Simulation summary

At the PBEsol on HSE06 geometries level, the vacancy–Fe complex ($\mathrm{Vac_{N}}$–$\mathrm{Fe_{Ga}}$) in hexagonal gallium nitride (charge +2, spin 2, about Cs symmetry, nucleus: Ga with 4 N at 1.93 to 1.96 Å, 3.21 Å from the atom with the most spin, mean of 2 alike) shows a ⁶⁹Ga quadrupole coupling constant of 6.59 MHz and an atomic spin population (Voronoi partitioning) of 0.016 electrons.